At the SevenNet-0 (machine-learned potential) level, NaReF6 in Fm-3m shows a shear modulus (Hill average) of 9.19 GPa, a Young's modulus (Hill average) of 24.64 GPa, an elastic constant C11 of 49.61 GPa, an elastic constant C12 of 13.95 GPa, an elastic constant C44 of 5.69 GPa and a Poisson's ratio (Hill average) of 0.341.